Calculated properties

When H_i in the interfacial region of GeO2 on Ge(001) (depth of 0.3 Å in amorphous GeO2 from interface 1, 1 O neighbor(s) in charge state +1, 1 Ge neighbor(s) in charge state -1) is calculated with DFT-r2SCAN (remark: one site in one model; shallow levels aren't counted; includes a wider rearrangement of the stack), the stable defect charge at EF − EV = 0, with EV that of Ge is 1 e and the stable charge state with the Fermi level at the conduction band minimum of Ge is -1 e.
When yttrium replacing indium (YIn) in bixbyite In2O3 (space group Ia-3) (In(C2) site, q = +2, without phonon-carrier scattering, n_def = 1e20 cm⁻³) is calculated with PBEsol (partly with r2SCAN force constants) + T-matrix and Boltzmann transport (remark: the same calculation in r2SCAN missed its lab check on dopants that give free carriers), the mean inverse phonon lifetime at 0.5 THz from the defect mass difference alone is 0.00086 ns⁻¹, the mean inverse phonon lifetime at 1 THz from the defect mass difference alone is 0.014 ns⁻¹, the mean inverse phonon lifetime at 1.5 THz from the defect mass difference alone is 0.072 ns⁻¹, the mean inverse phonon lifetime at 2 THz from the defect mass difference alone is 0.25 ns⁻¹, the mean inverse phonon lifetime at 3 THz from the defect mass difference alone is 1.7 ns⁻¹ and the mean inverse phonon lifetime at 4 THz from the defect mass difference alone is 6.1 ns⁻¹.
When the reaction CH3CH2I* → CH2CH2I* + H* on Ru(0001) precovered with 2.5 acac per nm² (1.59 nm² cell, acac: acetylacetonate) is calculated with harmonic transition-state theory on optB88-vdW//rev-vdW-DF2 (remark: the same calculation in rev-vdW-DF2 missed its lab check on clean surfaces' barriers; the barrier may be too high, as the path starts above the reactants' lowest state), the log10(kf/s⁻¹) at 200 °C is -7.5, the log10(kf/s⁻¹) at 300 °C is -4.1, the log10(kf/s⁻¹) at 400 °C is -1.7 and the log10 of the reactive uptake coefficient at 300 °C, excluding site blocking by the layer is -7.7.
We ran r2SCAN on r2SCAN+rVV10 geometries on the reaction La-O + CH3OH → La-OCH3 + H-O of one molecule with one La-O bond in amorphous LaAlO3 (at one 2.68 Å bond picked as typical, with the attacked La bonded to 6 O, and the leaving O to 1 Al and 3 La at angles of 92°, 100° and 141° to the bond) (remark: the same calculation in r2SCAN+rVV10 missed its lab check on reaction energies; a learned potential made the glass; other bonds change too; the search is unsure in glasses with a metal; the attacked bond doesn't fully break) and found that its E(product) − E(empty glass) − E(free molecule) is 2.04 eV.